The (0001) surface of rhombohedral Sn$_{4}$AuPd$_{2}$ in R-3m (t$_{film}$ = 9.2 Å) was studied in GGA-PBEsol, where its surface energy equals 0.9 J/m².